DFT results

crystal; space group; case; theory; mean outward relaxation of the nearest neighbours around the defect [Å]; maximum atomic displacement in the host lattice [Å]
In6GaTe4Se3; Cm; neutral In vacancy (site 5 of 6), 42-atom cell; DFT-r2SCAN; 0.078; 0.226
tetragonal Rh3Pd; #139; neutral vacant Pd site (Va_{Pd}), 32-atom cell; DFT-r2SCAN; -0.051; 0.053
monoclinic Sn8Si7C; #8; neutral C antisite on the Si site (C_{Si}) (site 2 of 7), 48-atom cell; DFT-PBEsol; -0.306; 0.331
trigonal ordered InSe0.75S0.25; #164; neutral vacant Se site (Va_{Se}) (site 1 of 3), 48-atom cell; r2SCAN+D3(BJ); -0.376; 0.378
rhombohedral Y2Rh3Cu; #166; neutral vacant Rh site (Va_{Rh}), 24-atom cell; DFT-r2SCAN; -0.008; 0.053
triclinic TiHf2NbO8; #1; neutral vacant Hf site (Va_{Hf}) (site 1 of 2), 36-atom cell; DFT-PBEsol; 0.179; 0.336
Mg3Al13; Amm2; neutral Al-on-Mg antisite (next to 11 Al and 1 Mg), 32-atom cell; DFT-r2SCAN; -0.034; 0.038
triclinic In7GaPAs7; #1; neutral vacant As site (Va_{As}) (site 3 of 7), 32-atom cell; DFT-r2SCAN; -0.210; 0.552
tetragonal Na2AgAsS4; #82; neutral Na antisite on the Ag site (Na_{Ag}), 32-atom cell; DFT-r2SCAN; 0.026; 1.004
cubic NbFeIrAl; #216; neutral vacant Ir site (Va_{Ir}), 32-atom cell; DFT-PBEsol; -0.105; 0.167
Ca2RhAgN; P4/mmm; neutral Ag-on-Rh antisite, 30-atom cell; DFT-r2SCAN; 0.091; 0.095
trigonal Cd2Zn4SeTe5; #156; neutral vacant Cd site (Va_{Cd}) (site 1 of 2), 36-atom cell; DFT-r2SCAN; -0.302; 0.336
SnSi2; Pm; neutral Si vacancy (site 3 of 8), 24-atom cell; DFT-r2SCAN; -0.131; 0.420
tetragonal TaNb14Sb; #123; neutral vacant Nb site (Va_{Nb}) (site 1 of 5), 32-atom cell; DFT-r2SCAN; -0.093; 0.094
orthorhombic Pd8AuSn2; #71; neutral vacant Pd site (Va_{Pd}) (next to 1 Au, 8 Pd and 3 Sn), 33-atom cell; DFT-r2SCAN; -0.042; 0.110
Ni3AgCu2Sn2; P-4m2; neutral Ag-on-Cu antisite, 32-atom cell; DFT-r2SCAN; 0.054; 0.075
rhombohedral Hf2TaNbC4; #166; neutral Ta antisite on the Nb site (Ta_{Nb}), 32-atom cell; DFT-r2SCAN; -0.012; 0.012
MgV4AlC2; P-6m2; neutral C vacancy, 32-atom cell; DFT-r2SCAN; -0.053; 0.111
trigonal Ba3Ru2ZnO9; #164; neutral vacant O site (Va_{O}) (next to 2 Ru), 30-atom cell; DFT-r2SCAN; 0.147; 0.148
rhombohedral Ba3SbO6; #148; neutral vacant O site (Va_{O}), 30-atom cell; DFT-r2SCAN; -0.033; 1.253
rhombohedral BaAgZn2; #160; neutral vacant Zn site (Va_{Zn}) (site 1 of 2), 32-atom cell; DFT-r2SCAN; -0.023; 0.131
rhombohedral KCrSeTe; #160; neutral vacant Te site (Va_{Te}), 28-atom cell; DFT-r2SCAN; 0.137; 0.139
hexagonal NbPdGe; #189; neutral Pd antisite on the Ge site (Pd_{Ge}) (next to 6 Nb and 3 Pd), 27-atom cell; DFT-r2SCAN; -0.002; 0.122
TaNb7; I4/mmm; neutral Ta vacancy, 32-atom cell; DFT-r2SCAN; -0.041; 0.057